Calculated properties

| Formula | Symmetry | Theory | Remark | Highest zone-center phonon [cm-1] |
|---|---|---|---|---|
| SeS | P1 | HSE06+D3 | without LO-TO splitting | 477 |